First-principles data

Within r2SCAN meta-GGA, the (1 0 2) facet of Ga₂Zn₂Tb in I4/mmm is found to have an electron work function of 4.2 eV.
Within HSE06 hybrid DFT, CdTmCsTe₃ in Cmcm (remark: 4f levels left out) is found to have a calculated minimum direct energy gap of 2.30 eV and a calculated SOC-corrected band gap of 2.01 eV. Measurements on it find a band gap of 2.01 eV (orthorhombic).
Within r2SCAN meta-GGA, Ti3Mo3B4 in Amm2 is found to have a modulus of rigidity (G) of 194 GPa and a modulus of elasticity of 463 GPa.
In₂Y₆O in Fm3̄m was studied in GGA-PBEsol, where its volume equals 24 Å³/atom.
Within the study of a defect in HSE06 (with r2SCAN's lattice and size correction), V on Y's site in orthorhombic Y2Mo3O12 in Pbcn is found to have a donor level below the CBM (HSE06) of 3.14 eV, a defect acceptor ionization energy E_A − E_V calculated with HSE06 of 4.28 eV and a HSE06-calculated depth ΔE of the deepest defect level from the closer of E_c and E_v of 2.43 eV.
TbAuGa2 in Cmcm was studied in r2SCAN meta-GGA, where its volume equals 19 Å³/atom.
SrCu2Al3 in Cmcm was studied in RPBE (remark: −1.63 eV on another face), where its adsorption energy of OH calculated with the RPBE functional equals -1.86 eV.
Within r2SCAN meta-GGA, BiGdSrBaO₆ in P1̄ is found to have a modulus of rigidity (G) of 62 GPa and a modulus of elasticity of 160 GPa.
Within r2SCAN meta-GGA, ZrRa₂S₄ in I4/mmm is found to have a ρ of 5.45 g cm⁻³, an E_compound − E_competing phases of -12 meV/atom and an atomisation energy per atom of 5.11 eV/atom.
Within r2SCAN meta-GGA, the (3 1 0) facet of Pd₅CuSe₈ in F4̄3m is found to have an electron work function of 5.3 eV.
The (10-14) surface of rhombohedral BiAlO3 in R3c was studied in r2SCAN meta-GGA, where its specific surface energy equals 1.2 J/m².
Within r2SCAN+U, Na2CoGeO4 in Pmn21 is found to have a ρ of 3.77 g cm⁻³ and an E_compound − E_competing phases of 28 meV/atom.